Computed values

Within r2SCAN meta-GGA, O interstitial in a stack of monoclinic HfO2(010) between two Mo(110) electrodes (located in the electrode at a distance of 3.4 Å from interface #1, areal concentration 9.4×10¹³ cm⁻²) (remark: one site in one model) is found to have an O–Mo bond length, the shortest bond of the O atom of 1.96 angstrom and a Bader charge of the O atom of -1.27 e.
Within r2SCAN meta-GGA, interstitial O in a stack of amorphous SiO2 sandwiched between Mo(110) electrodes, with an excess of 1.8 O per nm² (located in the electrode at a distance of 3.3 Å from interface #1, areal concentration 8.9×10¹³ cm⁻²) (remark: one site in one model) is found to have an O–Mo bond length, the shortest bond of the O atom of 1.98 angstrom and a Bader charge of the O atom of -1.29 e.